DFT results

scalar-relativistic ωB97M-V gives a single gas-phase pair of neutral Lu and Os atoms (lowest state found, referenced to the free atoms) (remark: not checked against measurements) a potential energy of interaction with the atoms 0.45 Å apart of 7152.8 eV, a potential energy of interaction with the atoms 0.5 Å apart of 5027.1 eV, a potential energy of interaction with the atoms 0.6 Å apart of 2548.0 eV, a potential energy of interaction with the atoms 0.7 Å apart of 1366.9 eV, a potential energy of interaction with the atoms 0.8 Å apart of 768.6 eV and a potential energy of interaction with the atoms 0.9 Å apart of 442.9 eV. PBEsol + Kubo-Greenwood predicts that randomly distributed substitutional O on C sites in WC in P-6m2 (24% of C sites, equivalent to 11.8 per 100 total lattice sites, no thermal vibrations, isotropic average) (remark: not checked against measurements) has a residual electrical resistivity of 69.2 micro-ohm cm and a residual resistivity per unit defect concentration of 5.9 μΩ cm per % of sites. one-shot HSE06 on r2SCAN+rVV10 orbitals and geometries gives a polar o-phase (Pca21) Hf0.5Zr0.5O2 (100) film with 2 layers of metal ions and vacuum on both sides (polar axis: c, ordering: alternate Hf/Zr planes, surface substitution: O → 2 F, count on each face: 2 per 26 Å² cell) (remark: not checked against measurements) a surface formation energy (mean of both faces, relative to the crystal and free HF and H2O at 0 K) of -1.1 J m-2, an E_rel w.r.t. bulk monoclinic P21/c, HF(g) and H2O(g) at 0 K of -800.2 meV per cation and an energy of the parent bulk crystal relative to the bulk monoclinic (P21/c) phase of 66.1 meV per cation. PBEsol gives GdAlO3 crystallized in a perovskite lattice (orthorhombic Pnma, pseudocubic axes a ≤ b ≤ c, single domain at 0 K, cell clamped at its zero-stress geometry) (remark: not checked against measurements) a c-axis relative permittivity between −1 and +1 MV/cm of 17.9, an induced polarization along c at 1 MV/cm of 1.49 μC/cm² and a stored energy density ∫E dP from 0 to 1 MV/cm along c of 0.75 J/cm³. r2SCAN-D4//ωB97X-D3(BJ) gives the gas-phase dissociation RuCl(CO) → RuCl + CO (remark: not checked against measurements; a ground state's spin is unsure) a bond strength (BDE, 0 K) of 2.27 eV. RPBE on r2SCAN+rVV10 geometries predicts that one Sc atom on free-standing graphene with a six-atom hole (one ring) whose 6 rim atoms each carry one H (remark: not checked against measurements) has a through-plane migration barrier across the sheet from the landing site of 1.01 eV. r2SCAN+rVV10 gives rock salt Al0.83Sc0.17N with Gd on 2.08% of the cation sites (stress-free, one quasi-random Al39Sc8GdN48 cell) (remark: the same calculation in HSE06 missed its lab check; 4f levels left out) a theoretical VBM–CBM gap (counting any defect levels) of 2.1 eV. PBEsol (partly with r2SCAN force constants) + T-matrix and Boltzmann transport predicts that Cl on O's site in wurtzite BeO in P63mc (charge +1, no free-carrier scattering, 1e20 defects/cm³, averaged over directions) (remark: the same calculation in r2SCAN missed its lab check on dopants that give free carriers; the defect's scattering is probably a little low) has a lattice thermal conductivity at 300 K with defect scattering from force-constant changes only of 254 W m⁻¹ K⁻¹. TASK predicts that V_O near the a-HfO2/a-InGaZn4O7 interface (d = 6.6 Å from interface 2 into a-InGaZn4O7, first shell 1 Ga / 1 In / 2 Zn) (remark: one site in one model; a metastable level in HSE06; the same calculation in HSE06 missed its lab check) has a thermodynamic transition level ε(+1/0) relative to the valence band maximum of amorphous InGaZn4O7 of 1.06 eV. LDA gives monoclinic (P21/c) HfO2 with Al on 12.5% and Si on 6.25% of cation sites and compensating vacancies on 3.12% of O sites (cell and ions relaxed to zero stress, single Hf26Al4Si2O62 SQS cell) (remark: not checked against measurements) a min(a_pc, b_pc, c_pc) of 5.016 angstrom, a length of the middle pseudocubic axis of 5.035 angstrom and a max(a_pc, b_pc, c_pc) of 5.226 angstrom. transition-state theory on optB88-vdW//r2SCAN+rVV10 gives the reaction O-[C3H9Si]* + Ru(acac)3 → O-Ru(acac)2* + [C3H9Si]acac (Ru(acac)3 = tris(acetylacetonato)ruthenium) at a full inhibitor layer of (dimethylamino)trimethylsilane (bound by SiMe3(NMe2) + H* → SiC3H9* + C2H7N; 0.7 per nm²) on methylated amorphous SiO2 (a model of SiOCH), with 2.8 Si-CH3 and 1.4 OH per nm² (1.45 nm² cell, gas at 10 Pa) (remark: not checked against measurements; a higher saddle may lie on the way; crowded by its periodic images; from a constrained structure, not a true saddle; one patch of a glass that a learned potential made; the slab may have a lower form; with estimated vibrations) a log10 k_fwd (k_fwd in s⁻¹, adsorbed reactant) at 250 °C of -17.1. harmonic transition-state theory on rev-vdW-DF2 gives the reaction Ti(NH)Br4* → Ti(HBr)NBr3* on N/Ti-terminated TiN(100) (remark: this method missed its lab check on barriers; no saddle was found on the path) a log10(k_f/s⁻¹) at 200 °C of -0.2, a log10(k_f/s⁻¹) at 300 °C of 2.4 and a log10(k_f/s⁻¹) at 400 °C of 4.2.